First-principles data

- Ba<sub>4</sub>Al<sub>5</sub> in P6<sub>3</sub>/mmc: r²SCAN plasma frequency 1.41 eV, rms band velocity at the Fermi level 2.53 ×10⁵ m/s, ρλ 72.8 ×10⁻¹⁶ Ω m², minimum plasma frequency 1.29 eV, highest plasma frequency ω<sub>p</sub> in any direction 1.62 eV, resistivity × MFP along the best axis 61.6 ×10⁻¹⁶ Ω m²
- 6-manganese tetraphosphide, holes: r²SCAN+SOC (remark: The undoped crystal's own electrons and holes change the coefficient by 10 μV/K or more up to 10¹⁸ per cm³ at 600 K and up to 10¹⁹ at 900 K, and the second set's often at heavier doping and lower temperature too. Those values hang on the gap, and on giving electrons and holes the same relaxation time. r2SCAN usually makes a gap too narrow) thermopower S with 1e+18 carriers/cm³ at 900 K 114 μV/K